Simulation summary

CuSc2S4 (space group No. 227) by r2SCAN => modulus of rigidity 29 GPa, tensile modulus 78 GPa
K2Fe2Cl7 (space group No. 74) by r²SCAN+U+rVV10 => modulus of rigidity 16 GPa, tensile modulus 42 GPa